Task: estimate the HISS result for ordered LiBr$_{0.5}$I$_{0.5}$(010) surface [Cm] (film thickness 4.3 Å).
Answer: computed band gap E$_{g}$ 6.2 eV

Q: What does EV93 give for Co1 Ga3 Zr2(10$\bar{1}$0) surface [P6$_{3}$/mmc] (film thickness 9.0 Å)?
A: The computed band gap E$_{g}$ is 0.0 eV.

Q: What does DFT (LDA) give for Ge3 Ti4 V1 [I4/mcm]?
A: The computed band gap E$_{g}$ is 0.0 eV.

Q: What does DFT-HSE06 give for a (100) film of Y2GaSi2 (about 8 Å thick (on the ordered crystal's own axes), with Lu for the outermost Y)?
A: The computed band gap E$_{g}$ is 0.0 eV.